According to vdW-DF-C09, a substitutional selenium impurity at the iodine site (site 1 of 2) in ordered Rb$_{0.5}$K$_{0.5}$PbI$_{3}$ (R3, no. 146) (1/18 substitution) (remark: doubtful: it includes the strain energy of another functional's geometry) has a ΔE$_{sub}$ of 2.14 eV.
At the r²SCAN level, the (010) surface of BaCu2Sb2Se6 (P-1) (13.6 Å film) shows a surface energy per unit area of 0.08 J/m².
At the GGA-PBEsol level, Sn$_{2}$Gd (Cmcm, no. 63) shows a magnetization M of 2.35 Bohr magnetons per atom.
At the PBEsol+DMFT level, Ni8Zr5Ti3 (I4/mmm) shows a highest long-lived on-site d-electron moment in the paramagnetic (PM) phase of 0.911 μB, a largest instantaneous d-shell magnetic moment of 1.818 μB and a quasiparticle mass enhancement 1/Z of 1.395.
At the rSCAN level, a neutral magnesium antisite on the silicon site in Pt$_{3}$Mg$_{2}$Si (R$\bar{3}$m, no. 166) (relative to the pure elements, supercell of 24 atoms) (remark: doubtful: it includes the strain energy of another functional's geometry) shows a formation energy E$_{f}$ of 0.51 eV.
According to GGA-PBEsol, Al$_{2}$AgNaSe$_{4}$ (I$\bar{4}$, no. 82) has a volume of 25.1 A^3/atom.
According to PET-OMat-S (machine-learned potential), Al$_{4}$Co$_{3}$ (C2/m, no. 12) has a volume of 13.0 A^3/atom.
At the BEEF-vdW level, Zr$_{2}$BTe (P6$_{3}$/mmc, no. 194) shows a density of states within about 0.2 eV of the Fermi energy of 0.524 states/eV per atom.